| Compound | Space group | Case | Theory | Ag–host binding energy for a single guest atom [eV] | V(host + one Ag atom) − V(host) [Å3] | net spin moment change of the simulation cell after inserting one silver atom [μB] |
|---|---|---|---|---|---|---|
| Cd2Ge5Se12 | I-4, tetragonal | silver in an interstitial position | r2SCAN+rVV10 | -0.73 | 26.5 | 0.86 |
| spinel Lu2CdSe4 | - | silver in an interstitial position | r2SCAN+rVV10 | -1.88 | 12.4 | 0.00 |